DFT results

At the PET-OMat-S (machine-learned potential) level, orthorhombic yttrium orthoaluminate (uniaxial strain ε = +2% along [001]) shows an elastic strain energy of 3.705 meV atom⁻¹ and a uniaxial stress (+ tensile, − compressive) of 5.713 GPa.
According to PBEsol, vanadyl molybdate (VMoO5) (I4mm) (at a pressure of 5 GPa) has an electronic density of states near the Fermi level (within about 0.2 eV) of 0.274 states/eV per atom.